1. clean (100) surface of TiN, reaction [C4H9S]* + CCTBA → [C4H9S]Co2(CO)5(C6H10)* + CO (CCTBA = dicobalt hexacarbonyl tert-butylacetylene) at a full inhibitor layer of butanethiol (bound by BuSH → C4H9S* + ½ H2; 5.6 per nm²), 1.78 nm² cell, gas at 10 Pa: transition-state theory on r2SCAN+rVV10 (remark: not checked against measurements; from a constrained structure, not a true saddle; its electronic state is in doubt; the reference layer relaxed to a lower form; with estimated vibrations) Arrhenius activation energy referenced to the adsorbed state at 250 °C 6.24 eV, base-10 logarithm of the Arrhenius A factor for reaction from the adsorbed precursor state in s⁻¹ at 250 °C 12.9, lg(k/s⁻¹) for the reaction starting from the adsorbed state, 250 °C -47.2
2. amorphous HfO₂ surface with an OH density of 6.7 nm⁻², reaction O-[C2H6ClSi]* + HfCl4 → O-HfCl3* + [C2H6ClSi]Cl at a full inhibitor layer of dichlorodimethylsilane (bound by SiMe2Cl2 + H* → SiC2H6Cl* + HCl; 3.3 per nm²), less one molecule per cell,, 1.19 nm² cell: ωB97M-V//r2SCAN+rVV10 (remark: not checked against measurements; an unconfirmed saddle; one patch of a glass that a learned potential made) transition-state energy referenced to the reactants at infinite separation 0.56 eV, reaction barrier from the adsorbed state 1.96 eV
3. bare copper(111), reaction Al(iBu)3 → C12H26Al* + H* (by C-H scission; Al(iBu)3 = triisobutylaluminium) at a full inhibitor layer of aniline (bound by aniline → C6H6N* + ½ H2; 5.4 per nm²), 1.48 nm² cell: r2SCAN+rVV10 (remark: not checked against measurements; a surface atom is drawn up, over an unknown barrier; other bonds change too) reaction energy from the separated reactants to the adsorbed products 1.04 eV
4. bare tungsten(110), tricarbonyl(cycloheptatriene)molybdenum adsorbed on a full inhibitor layer of pyridine (bound by pyridine → C5H4N* + ½ H2; 4.7 per nm²), 1.48 nm² cell: r2SCAN+rVV10 minimum O(molecule)–H(inhibitor) distance 2.53 angstrom, precursor Mo height above the top non-hydrogen atom of the undisturbed layer 3.6 angstrom, net QTAIM (Bader) charge of the adsorbed species -0.09 e